Simulation summary

At the r2SCAN+rVV10 level, Li₃PS₄ (I4̄2m) shows an atomic volume of 19.2 Å³/atom.